{"formula": "AlCo", "sg": "P213", "case": "(001)-oriented surface, 9.1 Å thick film", "xc": "GGA-PBEsol", "specific surface energy [J m⁻²]": 2.4}
{"formula": "ilmenite-type O3TiZn", "sg": "R-3", "case": "Hg(Zn) center, sublattice concentration 1/8", "xc": "r2SCAN meta-GGA", "cell length a [angstrom]": 5.110, "lattice parameter c [angstrom]": 13.99, "average distance from the impurity site to the 6 nearest atoms [angstrom]": 2.319, "ΔV/V (per-atom volumes) [%]": 2.366}
{"formula": "Ga4N2PAs", "sg": "Cm", "xc": "r²SCAN-L", "density of states within about 0.2 eV of the Fermi energy [states/eV per atom]": 0.096}
{"formula": "CoFe2NiPt2", "sg": "P4mm", "case": "(110)-oriented surface, 7.5 Å thick film", "xc": "r2SCAN meta-GGA", "average nearest-neighbour interatomic distance [angstrom]": 2.505, "film thickness t from the outermost nuclear positions [angstrom]": 5.763, "minimum atomic pair distance r_min [angstrom]": 2.336}
{"formula": "Al4CuNbRu4", "sg": "Amm2", "xc": "GGA-PBEsol", "remark": "without LO-TO splitting", "ω_max(Γ) [cm-1]": 388}
{"formula": "STa2", "case": "vanadium-on-Ta substitution (13-fold site) in a sheet, 12.5% V doping", "xc": "r2SCAN meta-GGA", "remark": "doubtful", "E_vac − EF [eV]": 4.0}
{"formula": "ZrNiGe", "sg": "Pnma", "case": "(001) surface, 7.3 Å film", "xc": "GGA-PBEsol", "specific surface energy [J m⁻²]": 2.5}
{"formula": "Ni2W", "sg": "Immm", "case": "(110)-oriented surface, 4.2 Å thick film", "xc": "HSE06 hybrid DFT", "E_vac − EF [eV]": 4.9}
{"formula": "Hf4N4V", "sg": "I4/m", "case": "(100)-oriented surface, 6.9 Å thick film", "xc": "PBEsol+DMFT", "calculated E_gap [eV]": 0.0}
{"formula": "PbTe3", "sg": "P4/nmm", "case": "(100)-oriented surface, 13.4 Å thick film", "xc": "GGA-PBEsol", "E_vac − EF [eV]": 4.5}
{"formula": "AgAl2Cu3", "sg": "P3m1", "case": "(11-20)-oriented surface, 4.1 Å thick film", "xc": "r2SCAN meta-GGA", "specific surface energy [J m⁻²]": 1.4}
{"formula": "ordered In0.5Ga0.5P0.25Sb0.75", "sg": "R-3m", "case": "neutral Ga(Sb) center (next to 6 Ga), 32-atom supercell, referenced to the pure elements", "xc": "GGA-PBEsol", "remark": "doubtful", "formation enthalpy [eV]": 0.1}
{"formula": "Ge5Si2Sn5", "sg": "Pm", "case": "Bi(Ge) center (next to 1 Ge and 3 Sn), sublattice concentration 1/10", "xc": "revTPSS", "remark": "doubtful: it includes the strain energy of another functional's geometry", "ΔE_sub [eV]": 0.8}
{"formula": "Se3Ti2", "sg": "R-3c", "xc": "SCAN+rVV10", "calculated E_gap [eV]": 0.0}
{"formula": "Ga5AlP5As", "sg": "P3m1", "case": "Si substituting for P (site 1 of 5), 1 in 15", "xc": "r²SCAN+D3(BJ)-ATM", "ΔE_sub [eV]": 1.9}
{"formula": "CoV7", "sg": "I4/mmm", "case": "(100)-oriented surface, 8.2 Å thick film", "xc": "HSE12s", "calculated E_gap [eV]": 0.0}